Calculated properties

PBEsol gives orthorhombic Rb₄HCl₃ (#65) a ⟨ε∞⟩ of 2.498 and a directionally averaged long-wavelength refractive index of 1.580.

PBEsol gives tetragonal GaAl₄As₄Sb (#119) (remark: doubtful) a ⟨ε∞⟩ of 10.97 and a directionally averaged long-wavelength refractive index of 3.313.

SG4 gives monoclinic CsLiHfBr₄Cl₂ (#5) a ⟨ε∞⟩ of 2.889 and a directionally averaged long-wavelength refractive index of 1.700.

r²SCAN+D3(BJ)-ATM predicts that trigonal Ca₂In₂S₅ (#164) (remark: doubtful) has a ⟨ε∞⟩ of 5.028 and a directionally averaged long-wavelength refractive index of 2.242.

r²SCAN+D3(BJ) gives tetragonal Sr₄SbBiO (#107) a ⟨ε∞⟩ of 7.594 and a directionally averaged long-wavelength refractive index of 2.756.

r2SCAN gives tetragonal Li₅PO (#123) a ⟨ε∞⟩ of 4.815 and a directionally averaged long-wavelength refractive index of 2.194.

SG4 predicts that orthorhombic Sn₂OFI (#67) has a ⟨ε∞⟩ of 7.133 and a directionally averaged long-wavelength refractive index of 2.671.

PBEsol predicts that monoclinic CdI₂Cl (#5) has a ⟨ε∞⟩ of 5.055 and a directionally averaged long-wavelength refractive index of 2.248.

PBEsol gives ZnScGaSe2STe (P1) a ⟨ε∞⟩ of 7.528 and a directionally averaged long-wavelength refractive index of 2.744.

PBEsol predicts that triclinic Bi₃SbGe₂O₁₀ (#1) has a ⟨ε∞⟩ of 5.358 and a directionally averaged long-wavelength refractive index of 2.315.

PBEsol predicts that tetragonal NaHgSbSe₄ (#82) (on the lattice of NaHgSbS4) (remark: doubtful) has a ⟨ε∞⟩ of 7.939 and a directionally averaged long-wavelength refractive index of 2.818.

PBEsol gives rock-salt AgCl (#225) a ⟨ε∞⟩ of 5.522, a directionally averaged long-wavelength refractive index of 2.350 and a birefringence (ne − no) of 0.000. Experimentally, AgCl (Fm-3m) has an electronic permittivity of 4.04 (NaCl type) and a refractive index of 2.0105 (at 1500 nm, 297.05 K).

LDA predicts that cubic Ba₂AlTaO₆ (#225) (on the lattice of Sr2AlTaO6) has a ⟨ε∞⟩ of 4.738, a directionally averaged long-wavelength refractive index of 2.177 and a birefringence (ne − no) of 0.000.

SG4 gives vacancy-ordered double perovskite Cs₂HfCl₆ a ⟨ε∞⟩ of 2.837, a directionally averaged long-wavelength refractive index of 1.684 and a birefringence (ne − no) of 0.000.

PBEsol predicts that triclinic Y₂In₂SeS₅ (#1) has a ⟨ε∞⟩ of 8.205 and a directionally averaged long-wavelength refractive index of 2.864.

PBEsol gives tetragonal SrAgSCl (#129) (+1.2% uniaxial strain along [001]) (remark: doubtful) a ⟨ε∞⟩ of 5.915 and a directionally averaged long-wavelength refractive index of 2.432.

PBEsol predicts that cubic RhAsTe (#198) (remark: doubtful) has a ⟨ε∞⟩ of 25.05 and a directionally averaged long-wavelength refractive index of 5.005.

PBEsol predicts that monoclinic Y₂Si₃N₆ (#12) has a ⟨ε∞⟩ of 5.772 and a directionally averaged long-wavelength refractive index of 2.402.

r2SCAN predicts that trigonal K₄SeS₃ (#156) has a ⟨ε∞⟩ of 3.252 and a directionally averaged long-wavelength refractive index of 1.803.

LDA predicts that cubic RbTaF₆ (#225) has a ⟨ε∞⟩ of 1.709, a directionally averaged long-wavelength refractive index of 1.307 and a birefringence (ne − no) of 0.000.

LDA predicts that orthorhombic KCN (#59) (+4.5% shear strain between [001] and [100]) has a ⟨ε∞⟩ of 2.112 and a directionally averaged long-wavelength refractive index of 1.453. As measured, unstrained KCN (Fm-3m) has a refractive index of 1.41 (single crystal, at 589 nm, 298 K).

r²SCAN+D4 gives RbKAuP (P21/m) (remark: doubtful) a ⟨ε∞⟩ of 5.950 and a directionally averaged long-wavelength refractive index of 2.439.

r²SCAN+D4 gives two-layer pseudowollastonite (CaSiO3) (C2/c) (+2% biaxial strain in the (001) plane) a ⟨ε∞⟩ of 2.693 and a directionally averaged long-wavelength refractive index of 1.641. In experiments on unstrained CaSiO3 (pseudowollastonite, C2/c), the refractive index is 1.611 (at 589 nm).

PBEsol predicts that orthorhombic Mg₅S₃Te₂ (#44) has a ⟨ε∞⟩ of 4.964 and a directionally averaged long-wavelength refractive index of 2.228.